When a large two-dimensional adatom island on the (111) face of cubic Ir [No. 225] (reconstruction neglected, 2D equilibrium crystal shape at 0 K based on densely packed A (square microfacet) and B (triangular microfacet) ledges and open ledges along [11-2]) is calculated with RPBE on rescaled PBEsol geometries (remark: the same calculation in r2SCAN+rVV10 missed its lab check), the maximum-to-minimum width ratio of the island is 1.15, the proportion of the island's total edge length formed by A-type steps is 39 %, the total B-step length normalized to the island perimeter is 61 % and the open [11-2] step share of the island perimeter is 0.0 %.